Sr3LaTaAl3O12 (space group Amm2), -1.6% uniaxial strain along [100] | GGA-PBEsol | V/N 11.3 Å³/atom
ilmenite NaBiO3 (space group #148) | DFT-LDA (remark: doubtful: it includes the strain energy of another functional's geometry) | ΔH_f -1.42 eV/atom